Calculated properties

At the r2SCAN on HSE06 geometries level, Pt incorporated on the Si sublattice in 3C-SiC (3C polytype, charge -1, spin 3/2, about Td symmetry, nucleus: C with 4 Si at 1.88 to 1.89 Å, 3.62 Å from the atom with the most spin, mean of 12 alike) (remark: in a test radical the isotropic part was over 25% off the all-electron value) shows a carbon-13 contact hyperfine coupling of 1.40 MHz and a ¹³C anisotropic hyperfine parameter b (A∥ = a + 2b) of 0.18 MHz.

According to HSE06, a defect pair of La incorporated on the Hf sublattice and Nb incorporated on the Hf sublattice in m-HfO2 (charge +1, spin 1/2, about C1 symmetry, nucleus: Hf with 7 O at 2.02 to 2.22 Å, 2.22 Å from the atom with the most spin) (remark: the isotropic part lacks core polarization) has a ¹⁷⁷Hf A-tensor eigenvalue of smallest magnitude of -7.32 MHz, a ¹⁷⁷Hf HFC principal value A_ii (second largest in magnitude) of -7.47 MHz and a ¹⁷⁷Hf principal hyperfine coupling constant (largest in magnitude) of -8.50 MHz.

At the r²SCAN level, an O atom (bonded to 3 In and 1 Zn; 2.72 Å from the defect) at an O vacancy with one H 3.5 Å away (charge -1; as H on metal; the missing O was bonded to 1 Ga and 3 Zn; the metals nearest to the vacant site are Zn at 1.5 Å, Ga at 1.7 Å, Zn at 2.0 Å, In at 3.3 Å and Ga at 3.5 Å) in amorphous oxide with a metal composition of In:Ga:Zn = 3:2:1 (remark: not checked against measurements; a learned potential made the glass; metals trap two of the electrons, and in HSE06 such forms are almost never as stable as charge +1; without the cell's charged background, about 0.2 eV higher per unit of positive charge; with the core hole its sign may differ) shows an O 1s XPS binding energy shift (initial-state approximation) referenced to the mean of all O sites in the defect-free film of -0.02 eV and a ΔE_B(O 1s, initial state) with respect to the same site in the defect-free cell of 0.20 eV.

At the HSE06 (relaxed in HSE06) level, interstitial H in amorphous Sn-Zn-O with an Sn/Zn atomic ratio of 1/1 (mean over sites, Fermi level at the conduction band minimum, against ½H2) (remark: a learned potential made the glass; not checked against measurements) shows an energy required to form the defect in charge state +1 of -0.85 eV and a q = -1 formation energy (hydride-only data for q = -1) of 1.19 eV.